{"compound": "Nb2Li16N8O", "space_group": "R-3", "method": "HSE06", "calculated widest gap near the Fermi level [eV]": 4.499, "calculated gap between filled and empty levels [eV]": 4.499}
{"compound": "Ti5NbRu6", "space_group": "I4/mmm", "method": "r2SCAN", "density of states within about 0.4 eV of the Fermi level [states/eV per atom]": 0.424}
{"compound": "Hf-Ti-Au-Zn compound HfTi3AuZn", "space_group": "Cm", "method": "PBEsol", "calculated band gap [eV]": 0.00}
{"compound": "chalcopyrite GaCuSe2(110)", "system": "8.0 Å slab", "method": "HSE06+D3(BJ)", "ionization energy [eV]": 5.87}
{"compound": "HfGeO4", "space_group": "Cmmm", "method": "PBE", "calculated smallest direct gap [eV]": 1.753}
{"compound": "strontium zirconium titanium oxide (Sr2ZrTiO6)", "space_group": "Fm-3m", "method": "PBEsol", "mean electronic relative permittivity": 5.348, "long-wavelength refractive index (mean over directions)": 2.313, "birefringence (extraordinary less ordinary index)": 0.000}
{"compound": "A-type Lu2O3", "system": "Sc at the Lu position, 1-in-12 doping, with -1.5% equibiaxial strain parallel to (0001)", "method": "PBE", "remark": "doubtful: it includes the strain energy of another functional's geometry", "substitution energy [eV]": -0.17}
{"compound": "yttrium scandium boride (YScB4)", "space_group": "Immm", "method": "MACE-MPA-0 (machine-learned potential)", "formation energy [eV/atom]": -0.68}
{"compound": "Hf3ZrSSe7", "space_group": "Cm", "system": "sheet, 2 layers", "method": "HSE06@PBE", "electron affinity [eV]": 4.79}
{"compound": "CuCdSeSO8", "space_group": "Cm", "method": "PBE", "density of states within about 0.4 eV of the Fermi level [states/eV per atom]": 0.184, "spin polarisation near the Fermi level [%]": -76.26, "largest spin moment on one atom [μB]": 0.636}
{"compound": "ZnI2O6", "space_group": "P3", "system": "nanosheet, 2 ML", "method": "PBEsol+D3", "calculated smallest direct gap [eV]": 3.035}
{"compound": "thallium lead iodide (TlPbI3)", "space_group": "Cmcm", "system": "Se at the I position (site 1 of 2), 5.56% Se-doped", "method": "PBEsol", "lattice constant a [Å]": 4.586, "lattice constant b [Å]": 14.90, "lattice constant c [Å]": 11.43, "mean distance from the doped site to its 4 nearest neighbours [Å]": 2.956, "change in volume per atom [%]": -1.532}
{"compound": "Al2SbAs", "space_group": "P-4m2", "method": "PBE+D3", "volume [Å³/atom]": 26.2}
{"compound": "CoNiAl2", "space_group": "Pmc21", "system": "(010) surface, 9.8 Å film", "method": "r2SCAN", "calculated band gap [eV]": 0.00}
{"compound": "TiTaNb2N4", "space_group": "P3m1", "system": "Zr substituting for Ta, 1 in 4", "method": "r2SCAN", "lattice constant a [Å]": 2.972, "lattice constant c [Å]": 10.92, "mean distance from the doped site to its 6 nearest neighbours [Å]": 2.243, "change in volume per atom [%]": 0.806}
{"compound": "CoNaOTe(11-20)", "space_group": "R3m", "system": "9.8 Å slab", "method": "PBEsol", "remark": "doubtful: the cells may differ in a second way, such as a distortion that only some of them made, so their differences needn't come from the stated change", "net magnetic moment [μB/atom]": 0.50}